Simulation summary

r2SCAN run on Sr-Pt-Al compound Sr2Pt2Al3 [C2/m, No. 12], (100) slab, d_slab = 4.9 Å finished: E_surf = 0.96 J m-2
HSE06 run on Mg-Ru-Ni-Al compound MgRuNiAl [F-43m, No. 216], (110) slab, d_slab = 16.8 Å finished: workfunction = 4.37 eV